DFT results

## ordered AlSI0.25Cl0.25Br0.5 in P1, No. 1
PBE0 results
remark: doubtful: it includes the strain energy of another functional's geometry
energy of mixing from Al2S2ClBr and Al2S2IBr in the Cm structure: -4.766 meV/atom